Calculated properties

| crystal | system | theory | remark | result |
|---|---|---|---|---|
| CdCN₂(112̄0) [R3̄m] with a TaC(100) [Fm3̄m] overlayer | - | r²SCAN+rVV10 with HSE06 band edges | this method failed a lab check: a barrier's change between two metals on one substrate | n-type SBH 1.46 eV; p-type SBH 2.13 eV |
| monolayer arsenene on 1T-TaSe2 | - | r²SCAN+rVV10 with HSE06 band edges | this method failed a lab check: a barrier's change between two contacts, against spectra | n-type SBH 1.252 eV; p-type SBH 0.852 eV |
| monolayer PtSeS stacked on monolayer HfSeS | - | r²SCAN+rVV10 with HSE06 band edges | this method failed a lab check: barrier for holes | valence-band edge of the bottom layer above that of the top layer 0.571 eV |
| TiN contact to H-terminated diamond(111) | - | r²SCAN | - | γ_int 0.54 J/m² |
| GaS monolayer/Zr(0001) interface | - | r²SCAN+rVV10 with HSE06 band edges | the sheet didn't stay whole; this method failed a lab check: a barrier's change between two contacts, against spectra | n-type SBH 1.517 eV; p-type SBH 1.757 eV |
| Cu(111) on a HfGeO₄(001) substrate | - | r²SCAN+rVV10 | this method failed a lab check: a work of adhesion's change between two substrates | work of separation 0.73 J/m²; work of adhesion (capped at twice the metal surface energy) 0.73 J/m²; wetting angle 127 degrees |
| LaAlO₃(110) [Pm3̄m]/Sr₂NBr(0001) [R3̄m] | - | r²SCAN+rVV10 | - | work of separation 0.60 J/m²; minimum interfacial distance 2.49 Å; interface dipole barrier -0.64 eV |
| KHgF₃(110) [Pm3̄m]/BN(0001) [P6₃/mmc] | - | r²SCAN+rVV10 | - | work of separation 0.28 J/m²; minimum interfacial distance 2.67 Å; interface dipole barrier 0.14 eV |
| LaMg(111) [Pm3̄m]/ZnSnF₆(011̄2) [R3̄] | - | r²SCAN+rVV10 | - | minimum interfacial distance 1.95 Å; interface dipole barrier -2.22 eV |
| InAs0.9375P0.0625/InAs0.375P0.625 on InAs0.9375P0.0625(110) | - | HSE06 with spin–orbit coupling | - | conduction-band edge of the second layer above that of the first layer 0.153 eV; valence-band edge of the first layer above that of the second layer 0.163 eV; calculated bandgap of the first layer 0.357 eV; calculated bandgap of the second layer 0.674 eV |
| ZnIn₂Se₄(100) [I4̄]/SiGe(110) [F4̄3m] heterojunction | - | r²SCAN+rVV10 with HSE06 band edges | - | valence-band edge of the film above that of the substrate -1.19 eV; conduction-band edge of the film above that of the substrate -0.38 eV |
| Ga₂AsP(112) [P4̄m2] [zincblende (110)]/SiGe(110) [F4̄3m], coincidence cell 2 | - | r²SCAN+rVV10 | - | work of separation 2.47 J/m²; minimum distance across the interface 2.29 Å; interface dipole potential step -0.26 eV |
| Hf₂Au contact to O-terminated diamond(001) | - | r²SCAN | - | γ_int -5.40 J/m² |
| Cu₂HgGeS₄(110) [I4̄2m] with a Cu₃Al(001) [Pmmn] overlayer | - | r²SCAN+rVV10 with HSE06 band edges | this method failed a lab check: a barrier's change between two metals on one substrate | n-type SBH 0.57 eV; p-type SBH 0.52 eV |
| CaSnO₃(010) [Pnma] with a CuAl(001) [C2/m] overlayer | - | r²SCAN+rVV10 with HSE06 band edges | this method failed a lab check: a barrier's change between two metals on one substrate | n-type SBH 0.71 eV; p-type SBH 3.49 eV |
| CuAlS₂(110) [I4̄2d] with a Rh(110) [Fm3̄m] overlayer | - | r²SCAN+rVV10 with HSE06 band edges | this method failed a lab check: a barrier's change between two metals on one substrate | n-type SBH 1.74 eV; p-type SBH 1.40 eV |
| TaGe₂ contact to Si(001) | - | r²SCAN with HSE06 band edges | - | n-type SBH 0.37 eV; p-type SBH 0.75 eV |
| InGaN₂(110) [Pmc2₁] [wurtzite (10-10)]/HfZrO₄(101) [P1̄] [baddeleyite (-101)] | - | r²SCAN+rVV10 | - | work of separation 2.23 J/m²; minimum interfacial distance 1.91 Å; interface dipole barrier -0.30 eV |
| InₓGa₁₋ₓAs (x = 0.1875)/InₓGa₁₋ₓP (x = 0.875) interface, coherently strained to (001)-oriented InP | - | HSE06 with spin–orbit coupling | - | conduction-band edge of the second layer above that of the first layer 0.226 eV; valence-band edge of the first layer above that of the second layer 0.493 eV; calculated bandgap of the first layer 0.626 eV; calculated bandgap of the second layer 1.345 eV |
| I4/mcm Mo5Si3(101) on P6/mmm NbAu2(10-10) | - | r²SCAN+rVV10 | - | work of separation 5.10 J/m²; minimum interfacial distance 2.45 Å; Φ(film) − Φ(substrate) 0.42 eV |
| MgSiN₂(010) [Pna2₁]/Gd₂Ti₂O₇(100) [Fd3̄m] heterojunction | - | r²SCAN+rVV10 with HSE06 band edges | 4f levels left out | valence-band edge of the film above that of the substrate 1.68 eV; conduction-band edge of the film above that of the substrate 2.78 eV |
| Fm-3m PbF2(111) on P63/mmc WSe2(0001) | - | r²SCAN+rVV10 with HSE06 band edges | - | valence-band edge of the film above that of the substrate -1.97 eV |
| WSe₂ monolayer/Os(0001) interface | - | r²SCAN+rVV10 | - | work per unit area to rigidly separate the interface 1.122 J/m²; interfacial separation d_int 2.528 Å; WF of the contact 5.464 eV; E_vac(with sheet) − E_vac(without sheet) -1.135 eV |
| B_(Ge,Si) at the CoSi₂(001)/Si₀.₅Ge₀.₅(001) interface | 1.62 x 10^14 cm^-2 | HSE | another sort of site lies lower; the Fermi level reaches a band edge; an idealized interface; the same calculation in r2SCAN failed its lab check | electron Schottky barrier height 0.94 eV; p-type Schottky barrier height -0.01 eV |
| MoTe₂(001) [P2₁/m]/AlP(110) [F4̄3m] | - | r²SCAN+rVV10 | this method failed a lab check: work of separation | work of separation 0.25 J/m² |
| PtSeS on WSi2N4 | - | r²SCAN+rVV10 with HSE06 band edges | - | conduction-band edge of the top layer above that of the bottom layer -1.638 eV |
| 4H SiC(101̄0)/MgO(100) [Fm3̄m] | - | r²SCAN+rVV10 | - | work of separation 1.19 J/m²; minimum interfacial distance 1.68 Å; interface dipole barrier 1.78 eV |
| Ir(111) on a CaMoO₄(112) substrate | - | r²SCAN+rVV10 | - | equilibrium interface separation d_eq 1.89 Å |
| Fm-3m PaAs(100) on I4/mmm BaO2(001) | - | r²SCAN+rVV10 with HSE06 band edges | this method failed a lab check: a barrier's change between two metals on one substrate | n-type SBH 2.66 eV; p-type SBH 1.19 eV |
| ZrNCl monolayer/Nb(100) interface | - | r²SCAN+rVV10 with HSE06 band edges | the sheet didn't stay whole; this method failed a lab check: a barrier's change between two contacts, against spectra | n-type SBH -0.185 eV; p-type SBH 3.066 eV |
| PtSb(101̄0) [P6₃/mmc]/KN₃(112) [I4/mcm] | - | r²SCAN+rVV10 | - | minimum interfacial distance 3.40 Å; interface dipole barrier 0.32 eV |
| YAlO3/Sr0.5Ca0.5Ti0.25Ge0.75O3 on YAlO3(001) | - | a dielectric-dependent hybrid with spin–orbit coupling | - | valence-band edge of the first layer above that of the second layer -0.032 eV; calculated bandgap of the first layer 8.063 eV; calculated bandgap of the second layer 5.246 eV |